| Compound | Space group | Case | Method | Result |
|---|---|---|---|---|
| Zr8Fe3Ge | P422 | - | GGA-PBEsol | speed of sound (shear waves, polycrystal) 1.870 km/s; Debye temperature ΘD from the average sound velocity 238.8 K |
| ordered Mg₀.₂Cd₀.₈S | R3m | (112̄0)-plane biaxial strain: -1.2% | HSE | V/N 24.6 Å^3/atom |